First-principles data

compound & symmetry & theory & remark & ΔE$_{mix}$ vs. P2/m ZrTiTe$_4$ and P2/m SnTiTe$_4$ [meV/atom] \\
\hline
zirconium tin titanium telluride (ZrSnTi$_2$Te$_8$) & C2/m, No. 12 & HSE06+D3(BJ) & doubtful: the cell and its end members may not have kept one structure & 28.08 \\